First-principles data

SiO2 (amorphous, dried, strained exposed Si, 1.4 free OH/nm²), reaction Ru(EtCp)2 → RuC14H17* + H* (Ru(EtCp)2 = bis(ethylcyclopentadienyl)ruthenium) at a full inhibitor layer of butanethiol (bound by BuSH → C4H9S* + H*; 0.7 per nm²), in-plane cell area 1.45 nm²
functional: HSE06-D3(BJ)//r2SCAN+rVV10
remark: not checked against measurements; one patch of a glass that a learned potential made; the slab has a lower form
ΔE_rxn (separated reactants → adsorbed products): -0.10 eV

pristine TiN(100), reaction C2H5S2* → C2H4S + S* + H* at a full inhibitor layer of 1,2-ethanedithiol (bound by ethanedithiol → C2H5S2* + ½ H2; 3.4 per nm²), in-plane cell area 1.78 nm²
functional: r2SCAN+rVV10
H–N separation at the saddle point for the bond that forms: 1.08 Å
dTS(S–C) of the bond cleaved in the reaction: 2.13 Å
dTS(C–H) of the bond cleaved in the reaction: 1.93 Å
minimum possible magnitude of the transition state's imaginary frequency: 393 cm-1

amorphous HfO2 surface with an OH density of 6.7 nm⁻², reaction O-H* + Hf(MeCp)2Me2 → O-Hf(MeCp)Me2* + MeCpH (Hf(MeCp)2Me2 = dimethylbis(methylcyclopentadienyl)hafnium) at a full inhibitor layer of acetylacetone (enol) (bound by Hacac + OH* → C5H7O2* + H2O; 3.3 per nm²), less one molecule per cell,, in-plane cell area 1.19 nm²
functional: ωB97M-V//r2SCAN+rVV10
remark: not checked against measurements; from a constrained structure, not a true saddle; one patch of a glass that a learned potential made
apparent activation energy relative to the separated reactants: 3.31 eV
ΔE‡ (from the adsorbed state): 4.13 eV
increase in TS energy caused by the inhibitor, relative to the uninhibited surface, each at its best site: 3.22 eV

W(110), with half a layer of O in threefold hollows (2×1), reaction Ru(EtCp)2 → C14H17Ru* + H* (by C-H scission, on the surface's metal atoms; Ru(EtCp)2 = bis(ethylcyclopentadienyl)ruthenium) at a full inhibitor layer of aniline (bound by aniline → C6H6N* + ½ H2; 3.5 per nm²), 1.70 nm² cell
functional: optB88-vdW//r2SCAN+rVV10
remark: not checked against measurements; the inhibitors move aside, over an unknown barrier
ΔE_rxn (separated reactants → adsorbed products): 1.59 eV

bare copper(111), reaction Hf(MeCp)2Me2 → Hf(MeCp)2Me* + Me* (Hf(MeCp)2Me2 = dimethylbis(methylcyclopentadienyl)hafnium) at a full inhibitor layer of butanethiol (bound by BuSH → C4H9S* + ½ H2; 6.1 per nm²), less one molecule per cell,, in-plane cell area 1.48 nm²
functional: rev-vdW-DF2//r2SCAN+rVV10
remark: not checked against measurements; a product has no bond to the surface, and might desorb; a surface atom is drawn up, over an unknown barrier; the inhibitors move aside, over an unknown barrier
ΔE_rxn (separated reactants → adsorbed products): 1.60 eV

bare ruthenium(0001), tricarbonyl(trimethylenemethane)ruthenium adsorbed on a full inhibitor layer of benzoic acid (bound by PhCOOH → C7H5O2* + ½ H2; 1.9 per nm²), less one molecule per cell,, cell footprint 1.57 nm², gas pressure set to 10 Pa
functional: transition-state theory on optB88-vdW//r2SCAN+rVV10
remark: not checked against measurements; with estimated vibrations
log10 of the equilibrium fractional coverage by the intact molecule at 250 °C, ignoring reactions: 0.0